| formula | space group | method | remark | result |
|---|---|---|---|---|
| Li2NpO4 | Pnma, #62 | r2SCAN shifted to the HSE06 gap | - | onset of direct absorption at 1 per μm 4.51 eV; theoretical onset above band gap 0.82 eV; onset of direct absorption at 10 per μm 4.72 eV; direct absorption at 589 nm 0.00 per μm; efficiency of an ideal solar cell 0.5 μm thick by direct absorption 0.1 % |
| WPd9Zn2 | P4/mmm, #123 | r²SCAN | - | mean Bader basin volume (W) 13.6 Å³; mean Bader basin volume (Pd) 15.5 Å³; mean Bader basin volume (Zn) 11.5 Å³ |
| Y2Ni3ZnSn4 | P-4m2, #115 | r²SCAN | - | absorption of a small sphere in water (400 to 700 nm) 15 μm²/μm³; absorption of a small sphere in water (700 to 1350 nm) 8.1 μm²/μm³ |
| RbTl3Cr2Cl9 | P-3m1, #164 | r2SCAN+U+rVV10 | - | electrons per atom (filled shells, Rb 4p) 6.0; band centre from the valence band top (filled shells, Rb 4p) -10.91 eV; electrons per atom (filled shells, Tl 6s) 2.0; band centre from the valence band top (filled shells, Tl 6s) -4.84 eV; electrons per atom (filled shells, Tl 6p) 0.7; electrons per atom (filled shells, Cr 3d) 4.5 |
| YPdGa | P-62m | r²SCAN | - | wavelength (dip in reflectance) 410 nm; reflectance (dip in reflectance) 42 % |
| HfTaV4 | F-43m, #216 | r²SCAN | - | absorption of a small sphere in water (400 to 700 nm) 9.7 μm²/μm³; absorption of a small sphere in water (700 to 1350 nm) 4.0 μm²/μm³ |
| CsScV2S7 | C2, #5 | r2SCAN+rVV10 | - | distance to the next valence band 0.06 eV |
| CuInF5 | C2/c, #15 | HSE06 | - | theoretical band gap 4.85 eV |
| RbTbCdTe3 | Cmcm | r2SCAN+rVV10 | - | formation energy -1.28 eV/atom |
| CrVF5 | C2/c | r2SCAN+U | - | energy above hull 68 meV/atom; density 3.60 g/cm³ |
| Y3AsSe6 | Cmc21, #36 | HSE06 | - | theoretical band gap 1.63 eV |
| InNb4Te8 | Imm2 | r2SCAN+rVV10 | - | electrons per atom (filled shells, In 5s) 1.1; band centre from the valence band top (filled shells, In 5s) -6.28 eV; electrons per atom (filled shells, In 5p) 1.8; electrons per atom (filled shells, Nb 4d) 4.2; band centre from the valence band top (filled shells, Nb 4d) -2.05 eV; electrons per atom (filled shells, Te 5s) 1.7 |
| SrNiRuO6 | C2 | r2SCAN+U | - | other spins edge below the valence band top 0.69 eV; other spins edge above the conduction band bottom 0.42 eV |
| C16H18N2O | P-1, #2 | r2SCAN+rVV10 | - | energy above hull 158 meV/atom; cohesive energy 4.90 eV/atom; density 1.28 g/cm³ |
| C16H15NO | P1, #1 | r2SCAN+rVV10 | - | mean Bader charge (C) 0.11 e; mean Bader charge (H) 0.05 e; mean Bader charge (O) -1.25 e; mean Bader charge (N) -1.29 e |
| Ta2CSeS | P3m1, #156 | r2SCAN+rVV10 | metallic, and in good metals electrons carry most of the heat | bulk over shear modulus 1.52; longitudinal sound speed 3.83 km/s; transverse sound speed 2.27 km/s; mean sound speed 2.51 km/s; Debye temperature 293 K; minimum lattice thermal conductivity 0.72 W/(m K) |
| C4H3N3 | Pc, #7 | r2SCAN+rVV10 | - | electron density of states mass 7.5 m_e; effective density of conduction states at 300 K 5.1e+20 per cm³; distance to the next conduction band 0.00 eV; hole mass 12 m_e; hole density of states mass 13 m_e; effective density of valence states at 300 K 1.2e+21 per cm³ |
| SrRhPdSb2 | P4/nmm, #129 | r²SCAN | - | formation energy -0.79 eV/atom |
| RbCu2BrCl2 | P21/m | r2SCAN+rVV10 | - | hole mass (along c) 4.5 m_e; hole mass (along b) 19 m_e |
| NaLi2TlCl6 | R3, #146 | r²SCAN | - | volume 22.6 Å³/atom |
| Rh2TeSeBr2 | Cm, #8 | HSE06 | - | theoretical band gap 1.57 eV |
| Ti6Ge2Si | P-62m | r²SCAN | - | colour CIELAB (L*) 73; colour CIELAB (a*) 8; colour CIELAB (b*) 2; colour CIELAB (C*) 9 |
| double perovskite Sr2HoNbO6 | - | HSE06 | 4f levels left out | theoretical band gap 4.88 eV |
| Ba8As5Cl | I-4 | HSE06 | - | theoretical band gap 1.66 eV |